Calculated properties

a regular Si-Si bond near the interface of SiO2 on Si(001) (model 2), 1.9 Å into the Si from interface 1, total charge 0, reaction: Si-Si + H2O → Si-OH + H-Si / r²SCAN + harmonic transition-state theory (remark: one path at one site in one model; only H's modes are counted; no tunnelling; not checked against measurements) / hydrogen/deuterium rate ratio of the forward reaction at 125 °C 4.7 / hydrogen/deuterium rate ratio of the forward reaction at 400 °C 2.6 / ratio of reverse rate constants for H and D, k$_{r}$(H)/k$_{r}$(D), at 125 °C 2.0 / ratio of reverse rate constants for H and D, k$_{r}$(H)/k$_{r}$(D), at 400 °C 1.7
Si dangling bond back-bonded to three C atoms near the interface of SiO$_{2}$ on the polar faces of 4H-SiC (model 3), 0.6 Å into the 4H-SiC from interface 1, the Si face, (0001), of 4H-SiC against SiO2, total charge +1, reaction: Si-H + H on an anion → bare Si + H2 / r²SCAN + harmonic transition-state theory (remark: one path at one site in one model; the reactants have a lower arrangement; only H's modes are counted; no tunnelling; the same calculation in HSE06 missed its lab check) / hydrogen/deuterium rate ratio of the forward reaction at 125 °C 4.9 / hydrogen/deuterium rate ratio of the forward reaction at 400 °C 2.7